DFT results

Q: What does HSE06-D3(BJ)//r2SCAN+rVV10 give for the reaction SiHCl(g) + H* → SiH2Cl* (insertion in a surface bond) at a surface Si atom on (2×1) phase of H-covered Si(001) (A = 2.36 nm² per surface cell) (remark: not checked against measurements)?
A: The ΔE<sub>ads</sub> before reaction (negative if bound) is -1.14 eV and the reaction energy from separated reactants to product is -2.61 eV.